Relaxed structures from a DFT study of interstitial Ga at the 90° Shockley partial in Si (Fd-3m)

They can include metastable forms and reference structures, such as a clean host or a free molecule. Learned potentials proposed many of the starting structures, and made any amorphous part.

The defect in the dipole's cell (GaSi576, charge -1), relaxed in r2SCAN:
577
Lattice="18.8602 -18.9094 0.0129 21.0645 18.9094 -0.0214 0 0 15.3992" pbc="T T T"
Si 19.646 -16.15 0.022
Si 21.833 -15.348 0.021
Si 15.069 -12.995 0.016
Si 21.737 -12.991 0.014
Si 17.289 -12.203 0.017
Si 23.922 -12.161 0.012
Si 10.546 -9.86 0.016
Si 17.253 -9.839 0.012
Si 23.891 -9.819 0.008
Si 19.477 -9.055 0.011
Si 19.503 -6.696 0.011
Si 26.111 -6.697 0
Si 8.26 -5.881 0.009
Si 15.061 -5.899 0.005
Si 21.728 -5.905 0.008
Si 28.325 -5.931 0.023
Si 28.361 -3.584 0.032
Si 15.162 -3.535 0.004
Si 21.828 -3.548 0.008
Si 3.682 -2.76 0.022
Si 17.429 -2.759 0.004
Si 24.058 -2.755 0.001
Si 17.738 -0.412 0.012
Si 1.097 0.397 0.042
Si 20.269 2.745 0.004
Si 34.017 2.714 0.021
Si 7.344 2.791 0.001
Si 13.752 2.89 0.016
Si 29.319 3.429 0.045
Si 22.516 3.543 0.002
Si 15.962 3.6 0.005
Si 36.228 3.551 0.008
Si 29.362 5.827 0.014
Si 16.021 5.937 0.008
Si 22.626 5.9 0.002
Si 31.603 6.649 0
Si 18.232 6.707 0.002
Si 24.868 6.678 0.003
Si 24.898 9.044 0.001
Si 11.639 9.062 -0.01
Si 18.249 9.055 0.005
Si 13.845 9.827 0.023
Si 20.459 9.843 0
Si 27.132 9.829 0.011
Si 20.423 12.197 0.001
Si 27.106 12.204 0
Si 16.013 12.939 -0.009
Si 22.632 12.991 -0.003
Si 22.538 15.35 -0.003
Si 18.099 16.129 -0.008
Si 3.358 -0.399 0.086
Si 7.632 0.428 0.072
Si 13.816 12.161 0.055
Si 30.578 -2.86 0.161
Si 13.353 0.608 0.261
Si 31.122 -0.624 0.69
Si 11.141 0.615 1.254
Si 33.33 -0.606 1.678
Si 11.719 -3.427 1.805
Si 10.584 2.867 1.759
Si 16.324 -16.147 1.945
Si 18.525 -15.346 1.946
Si 18.42 -12.99 1.939
Si 25.024 -12.959 1.923
Si 13.891 -12.253 1.938
Si 20.627 -12.199 1.937
Si 13.887 -9.862 1.929
Si 20.588 -9.844 1.933
Si 27.181 -9.819 1.906
Si 16.124 -9.064 1.938
Si 29.399 -9.095 1.926
Si 9.428 -9.037 1.942
Si 22.796 -9.043 1.934
Si 29.388 -6.775 1.933
Si 16.157 -6.689 1.94
Si 22.817 -6.693 1.931
Si 9.434 -6.637 1.929
Si 18.399 -5.91 1.936
Si 25.031 -5.909 1.925
Si 11.682 -5.825 1.868
Si 25.115 -3.558 1.926
Si 18.504 -3.548 1.939
Si 33.735 -2.898 1.934
Si 20.748 -2.753 1.929
Si 14.052 -2.704 1.908
Si 21.035 -0.403 1.913
Si 27.588 -0.427 1.886
Si 23.298 0.392 1.865
Si 37.705 0.401 1.921
Si 23.622 2.736 1.917
Si 4.08 2.76 1.935
Si 16.977 2.752 1.936
Si 32.723 3.391 1.931
Si 19.202 3.544 1.931
Si 25.911 3.495 1.913
Si 6.231 3.608 1.906
Si 12.72 3.727 1.921
Si 32.717 5.806 1.92
Si 19.304 5.899 1.929
Si 25.992 5.868 1.918
Si 12.739 6.035 1.93
Si 14.954 6.737 1.933
Si 21.529 6.694 1.927
Si 8.342 6.768 1.862
Si 28.269 9.028 1.934
Si 14.952 9.066 1.945
Si 21.56 9.053 1.928
Si 17.152 9.846 1.93
Si 23.784 9.844 1.925
Si 17.112 12.19 1.93
Si 23.757 12.208 1.925
Si 19.306 12.985 1.924
Si 25.98 13.007 1.926
Si 19.206 15.336 1.919
Si 21.393 16.14 1.918
Si 21.079 18.499 1.929
Si 31.583 -6.013 2.022
Si 4.835 -3.536 1.95
Si 27.331 -2.784 1.957
Si 7.059 -2.706 1.957
Si 14.534 -0.378 2.007
Si 4.485 0.413 2.006
Si 16.749 0.398 1.959
Si 30.376 2.647 2.026
Si 28.249 6.63 1.953
Si 31.56 -3.689 2.094
Si 6.797 -0.339 2.109
Si 29.782 0.346 2.322
Si 11.24 -0.343 3.462
Si 34.248 0.338 3.692
Si 9.474 3.683 3.694
Si 26.081 -9.069 3.838
Si 12.771 -9.03 3.845
Si 26.077 -6.741 3.849
Si 12.788 -6.633 3.823
Si 21.826 -3.554 3.85
Si 24.049 -2.76 3.846
Si 10.66 -2.649 3.753
Si 24.275 -0.409 3.822
Si 36.561 -0.418 3.792
Si 26.489 0.374 3.776
Si 33.98 2.706 3.826
Si 13.695 2.78 3.827
Si 22.525 3.539 3.842
Si 36.205 3.532 3.836
Si 22.636 5.9 3.846
Si 9.451 6.008 3.764
Si 24.879 6.683 3.841
Si 24.914 9.058 3.844
Si 20.411 12.192 3.85
Si 27.148 12.251 3.845
Si 22.619 12.983 3.847
Si 22.516 15.339 3.843
Si 18.1 16.144 3.842
Si 19.648 -16.148 3.87
Si 21.834 -15.343 3.87
Si 15.059 -13.011 3.857
Si 21.732 -12.993 3.862
Si 17.283 -12.215 3.861
Si 23.924 -12.194 3.857
Si 10.546 -9.867 3.861
Si 17.253 -9.851 3.858
Si 23.882 -9.851 3.855
Si 19.477 -9.063 3.857
Si 19.505 -6.705 3.856
Si 28.293 -6.039 3.853
Si 15.045 -5.872 3.863
Si 21.727 -5.907 3.854
Si 8.322 -5.803 3.862
Si 28.31 -3.731 3.861
Si 34.806 -3.611 3.885
Si 15.121 -3.498 3.869
Si 8.313 -3.389 3.854
Si 3.653 -2.768 3.865
Si 17.408 -2.746 3.865
Si 3.333 -0.408 3.872
Si 17.721 -0.399 3.92
Si 1.098 0.402 3.851
Si 13.437 0.422 3.899
Si 19.985 0.395 3.87
Si 20.279 2.744 3.852
Si 26.982 2.698 3.871
Si 7.301 2.892 3.856
Si 15.912 3.551 3.856
Si 29.357 5.827 3.909
Si 15.999 5.904 3.858
Si 31.603 6.642 3.851
Si 18.214 6.687 3.853
Si 11.645 6.771 3.851
Si 18.238 9.039 3.853
Si 11.635 9.092 3.858
Si 13.853 9.815 3.878
Si 20.447 9.836 3.852
Si 27.152 9.859 3.851
Si 13.833 12.138 3.911
Si 16.011 12.956 3.865
Si 30.444 -2.867 4.024
Si 29.312 3.431 3.969
Si 7.712 0.603 4.124
Si 29.88 -0.618 4.525
Si 9.915 0.607 5.124
Si 27.669 -0.614 5.521
Si 10.452 2.852 5.627
Si 11.71 -3.436 5.738
Si 33.4 -0.429 5.725
Si 37.687 0.394 5.715
Si 8.356 6.748 5.713
Si 21.097 18.507 5.749
Si 16.299 -16.155 5.785
Si 18.508 -15.358 5.791
Si 18.41 -12.999 5.788
Si 25.022 -12.945 5.795
Si 13.934 -12.206 5.781
Si 20.618 -12.209 5.787
Si 20.578 -9.854 5.785
Si 13.907 -9.832 5.769
Si 27.188 -9.829 5.759
Si 16.14 -9.051 5.78
Si 22.785 -9.06 5.779
Si 29.394 -9.066 5.793
Si 9.427 -9.042 5.786
Si 16.168 -6.686 5.777
Si 22.799 -6.715 5.78
Si 29.384 -6.744 5.8
Si 9.434 -6.644 5.784
Si 31.589 -6 5.844
Si 18.408 -5.911 5.779
Si 25.009 -5.943 5.774
Si 11.678 -5.832 5.762
Si 4.82 -3.553 5.779
Si 18.515 -3.554 5.778
Si 25.062 -3.608 5.776
Si 27.272 -2.896 5.763
Si 20.758 -2.755 5.776
Si 33.689 -2.791 5.789
Si 7.029 -2.709 5.77
Si 14.015 -2.698 5.818
Si 21.049 -0.409 5.787
Si 4.324 0.407 5.819
Si 16.591 0.405 5.844
Si 23.278 0.404 5.765
Si 16.965 2.745 5.784
Si 23.6 2.749 5.776
Si 4.083 2.771 5.781
Si 19.199 3.537 5.775
Si 25.866 3.53 5.771
Si 32.846 3.515 5.776
Si 6.24 3.63 5.799
Si 12.667 3.581 5.754
Si 12.707 5.928 5.762
Si 19.304 5.896 5.776
Si 25.977 5.893 5.777
Si 32.778 5.887 5.77
Si 14.921 6.693 5.784
Si 21.531 6.686 5.772
Si 28.228 6.671 5.802
Si 14.936 9.034 5.8
Si 21.56 9.046 5.772
Si 28.26 9.052 5.784
Si 17.143 9.819 5.78
Si 23.785 9.832 5.771
Si 17.112 12.164 5.779
Si 23.752 12.197 5.767
Si 19.301 12.986 5.774
Si 25.973 12.992 5.768
Si 19.208 15.343 5.77
Si 21.398 16.144 5.769
Si 31.561 -3.676 5.896
Si 6.532 -0.375 5.881
Si 14.27 -0.338 5.945
Si 30.624 2.682 5.872
Si 31.209 0.374 6.154
Si 9.818 -0.372 7.31
Si 26.725 0.333 7.521
Si 10.411 -2.681 7.596
Si 24.416 -0.416 7.632
Si 34.498 0.39 7.612
Si 9.469 3.675 7.587
Si 9.443 5.998 7.64
Si 19.646 -16.151 7.715
Si 21.833 -15.348 7.717
Si 15.07 -12.992 7.712
Si 21.736 -12.992 7.712
Si 17.29 -12.202 7.715
Si 23.921 -12.162 7.711
Si 10.547 -9.855 7.713
Si 17.253 -9.838 7.711
Si 23.889 -9.821 7.707
Si 19.477 -9.055 7.71
Si 12.781 -9.048 7.696
Si 26.097 -9.04 7.684
Si 12.81 -6.667 7.674
Si 19.502 -6.697 7.709
Si 26.108 -6.701 7.698
Si 8.26 -5.881 7.708
Si 15.062 -5.897 7.704
Si 21.726 -5.906 7.706
Si 28.323 -5.936 7.72
Si 28.354 -3.592 7.724
Si 34.789 -3.617 7.697
Si 8.188 -3.508 7.697
Si 15.162 -3.534 7.704
Si 21.825 -3.55 7.706
Si 3.681 -2.759 7.719
Si 17.43 -2.758 7.703
Si 24.053 -2.756 7.696
Si 17.738 -0.412 7.711
Si 36.708 -0.412 7.674
Si 1.094 0.397 7.725
Si 19.97 0.397 7.691
Si 20.27 2.744 7.704
Si 27.006 2.688 7.658
Si 34.017 2.723 7.698
Si 7.344 2.791 7.7
Si 13.752 2.891 7.716
Si 29.302 3.446 7.706
Si 22.516 3.544 7.702
Si 15.963 3.6 7.706
Si 36.23 3.554 7.701
Si 29.363 5.841 7.714
Si 16.021 5.936 7.709
Si 22.627 5.901 7.702
Si 11.648 6.74 7.682
Si 18.232 6.707 7.702
Si 24.868 6.68 7.704
Si 31.605 6.658 7.691
Si 24.898 9.046 7.701
Si 11.639 9.063 7.69
Si 18.249 9.054 7.705
Si 13.846 9.826 7.725
Si 20.459 9.844 7.697
Si 27.131 9.83 7.712
Si 20.423 12.199 7.694
Si 27.106 12.205 7.7
Si 16.009 12.951 7.697
Si 22.632 12.992 7.694
Si 22.538 15.35 7.691
Si 18.094 16.133 7.694
Si 3.356 -0.399 7.778
Si 7.633 0.428 7.77
Si 13.817 12.16 7.758
Si 30.57 -2.86 7.854
Si 13.354 0.608 7.961
Si 31.077 -0.604 8.333
Si 11.141 0.615 8.955
Si 33.311 -0.569 9.384
Si 11.72 -3.427 9.505
Si 10.584 2.867 9.459
Si 16.333 -16.148 9.635
Si 18.532 -15.346 9.641
Si 18.42 -12.99 9.637
Si 25.023 -12.959 9.622
Si 13.905 -12.239 9.636
Si 20.626 -12.201 9.636
Si 13.894 -9.851 9.628
Si 20.585 -9.847 9.632
Si 27.18 -9.818 9.606
Si 16.129 -9.057 9.638
Si 29.399 -9.094 9.626
Si 9.428 -9.037 9.641
Si 22.792 -9.049 9.633
Si 29.387 -6.773 9.633
Si 16.16 -6.685 9.64
Si 22.808 -6.702 9.63
Si 9.434 -6.636 9.629
Si 18.401 -5.907 9.635
Si 25.021 -5.924 9.623
Si 11.683 -5.824 9.568
Si 25.092 -3.578 9.623
Si 4.836 -3.536 9.648
Si 18.505 -3.547 9.638
Si 33.721 -2.873 9.645
Si 20.748 -2.752 9.628
Si 27.305 -2.823 9.65
Si 14.052 -2.704 9.607
Si 27.492 -0.475 9.57
Si 21.035 -0.404 9.61
Si 23.294 0.393 9.559
Si 37.731 0.403 9.605
Si 23.623 2.737 9.616
Si 4.078 2.76 9.633
Si 16.978 2.751 9.636
Si 32.738 3.436 9.599
Si 19.203 3.543 9.632
Si 25.909 3.494 9.608
Si 6.23 3.608 9.604
Si 12.719 3.727 9.621
Si 32.728 5.843 9.616
Si 19.306 5.898 9.628
Si 25.993 5.867 9.618
Si 12.738 6.035 9.63
Si 14.954 6.737 9.634
Si 21.529 6.694 9.626
Si 8.342 6.768 9.561
Si 28.269 9.029 9.636
Si 14.952 9.066 9.645
Si 21.56 9.054 9.625
Si 17.153 9.846 9.629
Si 23.784 9.844 9.624
Si 17.114 12.19 9.627
Si 23.757 12.209 9.623
Si 19.31 12.98 9.62
Si 25.981 13.008 9.625
Si 19.215 15.328 9.609
Si 21.399 16.139 9.615
Si 21.097 18.499 9.62
Si 31.582 -6.008 9.72
Si 7.059 -2.706 9.656
Si 14.535 -0.378 9.707
Si 4.483 0.413 9.701
Si 16.751 0.398 9.66
Si 30.349 2.668 9.696
Si 28.25 6.631 9.655
Si 31.552 -3.681 9.787
Si 6.796 -0.339 9.807
Si 29.665 0.331 9.941
Si 11.24 -0.344 11.162
Ga 31.84 1.06 11.287
Si 34.384 0.33 11.41
Si 9.473 3.684 11.394
Si 26.08 -9.07 11.538
Si 12.774 -9.027 11.545
Si 26.073 -6.743 11.549
Si 12.789 -6.631 11.523
Si 24.043 -2.764 11.545
Si 10.66 -2.649 11.452
Si 24.256 -0.413 11.521
Si 36.669 -0.448 11.503
Si 1.107 0.403 11.548
Si 26.463 0.373 11.478
Si 33.997 2.726 11.524
Si 13.695 2.78 11.527
Si 22.528 3.539 11.542
Si 36.242 3.537 11.534
Si 22.637 5.901 11.546
Si 9.451 6.008 11.463
Si 24.88 6.683 11.541
Si 18.239 9.037 11.55
Si 24.915 9.058 11.543
Si 20.414 12.19 11.548
Si 27.149 12.251 11.545
Si 22.621 12.982 11.546
Si 22.52 15.339 11.542
Si 18.125 16.114 11.544
Si 19.65 -16.148 11.569
Si 21.835 -15.343 11.57
Si 15.063 -13.006 11.558
Si 21.732 -12.993 11.562
Si 17.287 -12.214 11.561
Si 23.924 -12.195 11.557
Si 10.547 -9.863 11.561
Si 23.881 -9.852 11.554
Si 17.254 -9.85 11.558
Si 19.477 -9.064 11.557
Si 19.504 -6.706 11.555
Si 28.29 -6.041 11.555
Si 15.046 -5.871 11.562
Si 21.724 -5.909 11.554
Si 8.322 -5.803 11.563
Si 28.299 -3.734 11.563
Si 21.822 -3.557 11.55
Si 34.815 -3.606 11.58
Si 15.122 -3.497 11.569
Si 8.313 -3.389 11.554
Si 3.656 -2.768 11.564
Si 17.409 -2.746 11.565
Si 3.339 -0.407 11.571
Si 17.724 -0.4 11.621
Si 13.437 0.422 11.599
Si 19.988 0.394 11.571
Si 20.281 2.743 11.553
Si 26.979 2.692 11.566
Si 7.299 2.893 11.556
Si 15.912 3.55 11.556
Si 29.366 5.828 11.608
Si 15.999 5.903 11.558
Si 31.609 6.648 11.555
Si 18.215 6.686 11.551
Si 11.645 6.773 11.551
Si 11.635 9.094 11.558
Si 13.854 9.819 11.577
Si 20.449 9.834 11.551
Si 27.152 9.859 11.552
Si 13.834 12.144 11.609
Si 16.015 12.958 11.561
Si 30.434 -2.868 11.717
Si 29.308 3.427 11.668
Si 7.709 0.603 11.823
Si 29.817 -0.632 12.23
Si 9.913 0.607 12.823
Si 27.622 -0.613 13.237
Si 10.451 2.851 13.326
Si 11.71 -3.436 13.437
Si 33.435 -0.437 13.425
Si 37.729 0.398 13.434
Si 8.356 6.749 13.414
Si 16.309 -16.156 13.494
Si 18.515 -15.356 13.495
Si 18.412 -12.998 13.49
Si 25.022 -12.944 13.495
Si 13.938 -12.206 13.484
Si 20.62 -12.208 13.488
Si 20.578 -9.854 13.485
Si 13.908 -9.831 13.469
Si 27.188 -9.827 13.459
Si 16.141 -9.051 13.481
Si 22.785 -9.061 13.479
Si 29.395 -9.064 13.493
Si 9.428 -9.044 13.487
Si 16.169 -6.686 13.477
Si 22.798 -6.715 13.481
Si 29.385 -6.74 13.502
Si 9.434 -6.645 13.484
Si 31.589 -5.993 13.541
Si 18.409 -5.911 13.48
Si 25.008 -5.945 13.475
Si 11.678 -5.832 13.461
Si 4.82 -3.553 13.48
Si 18.515 -3.554 13.478
Si 25.057 -3.61 13.477
Si 27.267 -2.901 13.471
Si 20.759 -2.756 13.478
Si 33.698 -2.803 13.484
Si 7.029 -2.709 13.47
Si 14.015 -2.698 13.517
Si 21.051 -0.409 13.49
Si 4.322 0.407 13.523
Si 16.592 0.405 13.543
Si 23.28 0.402 13.472
Si 16.966 2.745 13.483
Si 23.603 2.747 13.475
Si 4.082 2.772 13.483
Si 19.2 3.537 13.474
Si 25.871 3.528 13.472
Si 32.863 3.523 13.493
Si 6.239 3.63 13.5
Si 12.666 3.581 13.453
Si 12.707 5.927 13.461
Si 19.304 5.896 13.475
Si 25.979 5.892 13.474
Si 32.78 5.893 13.477
Si 14.92 6.693 13.483
Si 21.531 6.686 13.472
Si 28.231 6.665 13.503
Si 14.936 9.035 13.498
Si 21.56 9.046 13.473
Si 28.262 9.048 13.482
Si 17.144 9.816 13.476
Si 23.785 9.832 13.47
Si 17.117 12.159 13.473
Si 23.753 12.197 13.468
Si 19.307 12.976 13.476
Si 25.973 12.992 13.469
Si 19.222 15.33 13.477
Si 21.407 16.142 13.471
Si 21.125 18.507 13.457
Si 31.559 -3.666 13.593
Si 6.53 -0.374 13.583
Si 14.271 -0.338 13.645
Si 30.64 2.672 13.579
Si 31.202 0.342 13.876
Si 9.817 -0.372 15.01
Si 10.41 -2.681 15.295
Si 24.424 -0.415 15.34
Si 26.736 0.34 15.252
Si 34.51 0.38 15.324
Si 9.469 3.675 15.286
Si 9.443 5.998 15.34
Si 12.779 -9.052 15.396
Si 26.098 -9.037 15.384
Si 12.809 -6.669 15.373
Si 34.8 -3.635 15.391
Si 8.187 -3.508 15.397
Si 36.72 -0.416 15.369
Si 19.97 0.398 15.393
Si 27.015 2.696 15.362
Si 11.648 6.739 15.381
